reaction H2O* + O* → 2 OH* on Ru(0001) precovered with 11.8 O per nm², 1.02 nm² cell by harmonic transition-state theory on optB88-vdW//rev-vdW-DF2 (remark: the same calculation in rev-vdW-DF2 missed its lab check on clean surfaces' barriers) => log10(k_rev/s⁻¹) at 300 °C, per site at unit coverages 9.0